Calculated properties

At the PBEsol level, MnVO₃ (R-3, #148) (P = 1.5 GPa) (remark: doubtful) shows an electronic density of states near the Fermi level (within about 0.2 eV) of 0.391 states/eV per atom and a spin polarisation of the electronic states near the Fermi level of -83.29 %.
According to PBEsol, Au₃TaSe₂Te₂ (Cmm2, #35) has an atomic volume of 28.3 Å³/atom.
According to HSE06, a two-dimensional crystal of MoSe₂ (ΔL/L_0 = +2% along the in-plane direction orthogonal to a shortest lattice vector, other dimensions clamped) has a computed minimum direct band gap of 1.935 eV.
According to RPBE, Mo₂SbS₂ (P2₁/m, #11) ((001) plane strained biaxially by -3%) has an electronic density of states near the Fermi level (within about 0.2 eV) of 0.335 states/eV per atom.
According to PW91, HfSnSe₄ (P4/mmm, #123) (P = 4 GPa) has an electronic density of states near the Fermi level (within about 0.2 eV) of 0.523 states/eV per atom.
As measured, unstrained SiO2 (cristobalite, P41212) has a static permittivity of 3.81 (ceramic, microwave frequency). At the PBEsol level, alpha-cristobalite SiO₂ (P4₁2₁2, #92) ((001) plane strained biaxially by +2.4%) shows a static relative permittivity of 3.9.
At the r2SCAN+D3(BJ) level, AlBN2 (Imm2) shows a lattice parameter along the a axis of 2.667 Å, a unit-cell parameter b of 25.15 Å, a c-axis lattice parameter of 4.542 Å, a theoretical density of 2.869 g/cm^3, an average distance from each atom to its closest neighbor of 1.622 Å and a minimum distance from N to its nearest neighbors of 1.471 Å.
In experiments on Mg0.5Zn0.5O (alloy), the band gap is 4.5 eV (film, metastable solid solution). At the HSE06+D3(BJ)-ATM+SOC level, MgZnO₂ (R3m, #160) shows a computed band-gap energy of 3.38 eV.
According to PBEsol, CdCoO₂ (P-4m2, #115) (ε_[110] = -1%, uniaxial) has a lattice parameter along the a axis of 3.331 Å, a c-axis lattice parameter of 4.842 Å, a theoretical density of 6.284 g/cm^3, an average distance from each atom to its closest neighbor of 1.997 Å, a minimum distance from Cd to its nearest neighbors of 2.211 Å and a longest Cd bond length in the first coordination shell of 2.211 Å.
According to AM05, Fe₃CoB₄ (Imm2, #44) has an electronic density of states near the Fermi level (within about 0.2 eV) of 0.609 states/eV per atom, a spin polarisation of the electronic states near the Fermi level of -58.59 % and a maximum site-projected spin moment of 1.544 μ_B.
According to PBE, BaLa₃P₃S (P-6m2, #187) has a m_e* of 1.00 m₀.
At the PBE level, ZrNbMn (Imma, #74) shows a lattice parameter along the a axis of 5.299 Å, a unit-cell parameter b of 5.521 Å, a c-axis lattice parameter of 7.093 Å, a theoretical density of 7.653 g/cm^3 and an average distance from each atom to its closest neighbor of 2.708 Å.
At the PBEsol level, In₃Li₅O₄ (Cm, #8) shows a theoretical density of 4.408 g/cm^3, an average distance from each atom to its closest neighbor of 1.891 Å, a lattice parameter along the a axis of 6.220 Å, a unit-cell parameter b of 6.409 Å, a c-axis lattice parameter of 8.376 Å and an angle β between the conventional lattice vectors a and c of 91.01 deg.
At the PBE level, half-Heusler YPdBi (F-43m, #216) (ε_[110] = +3%, uniaxial) shows a theoretical density of 8.727 g/cm^3, an average distance from each atom to its closest neighbor of 2.897 Å, a minimum distance from Bi to its nearest neighbors of 2.897 Å, a longest Bi bond length in the first coordination shell of 2.951 Å and a mean transverse normal strain of -0.805 %.
At the PBEsol level, Ni₃Pd (Fm-3m, #225) (remark: doubtful: it includes the strain energy of another functional's geometry) shows a formation enthalpy of 0.15 eV/atom.
At the HSE06@PBE level, CdMgSSe (P3m1, #156) shows a computed band-gap energy of 2.51 eV.